Simulation summary

Crystal & Symmetry & Case & Method & Remark & Result \\
\hline
wurtzite AlN & P63mc & Ca on Al's site next to interstitial H, charge 0, atom: Ca with 5 N at 2.19 to 2.94 Å, part of the defect & HSE06 ΔSCF on r²SCAN geometries & such values missed their lab check, which had only other elements & ΔE$_B$(Ca 2p) relative to Ca_Al (q = -1) 1.13 eV \\
alpha-CaF$_2$ & - & H–Y complex (H$_{\mathrm{i}}$–Y$_{\mathrm{Ca}}$), charge 0, atom: Ca with 8 F at 2.34 to 2.40 Å, 2.7 Å from the defect & HSE06 ΔSCF on r²SCAN geometries & such values missed their lab check, which had only other elements & Ca 2p BE shift vs. pristine crystal -0.12 eV \\
sapphire (Al$_2$O$_3$) & - & F–Ca complex (F$_{\mathrm{O}}$–Ca$_{\mathrm{Al}}$), charge 0, atom: Ca with 5 O at 2.06 to 2.28 Å and 1 F at 2.09 Å, part of the defect & r²SCAN ΔSCF & such values missed their lab check, which had only other elements & ΔE$_B$(Ca 2p) relative to Ca_Al (q = -1) 0.99 eV; initial-state component of the Ca 2p XPS chemical shift, referenced to calcium substituting for aluminum in the -1 charge state 0.95 eV; final-state screening term in ΔE$_B$(Ca 2p) relative to Ca_Al(q = -1) 0.04 eV \\
beta-Ga2O3 & C2/m & Ca on Ga's site next to Li on Ga's site, charge -1, on the Ga site with 4 O at 1.84 to 1.87 Å and the Ga site with 6 O at 1.94 to 2.07 Å, atom: Ca with 7 O at 2.16 to 2.89 Å, part of the defect & r²SCAN ΔSCF & such values missed their lab check, which had only other elements & ΔE$_B$(Ca 2p) relative to Ca_Ga (q = -1) 0.89 eV; initial-state component of the Ca 2p XPS chemical shift, referenced to calcium substituting for gallium in the -1 charge state 0.98 eV; final-state screening term in ΔE$_B$(Ca 2p) relative to Ca_Ga(q = -1) -0.09 eV \\